crystal, space group, case, functional, E_B of the lowest-lying direct exciton [eV], RI at 589 nm (incl. excitons)
Ag2Sr2AsPO8, Amm2, "ε_[010] = +1%, uniaxial", HSE06+BSE, 0.881, 1.864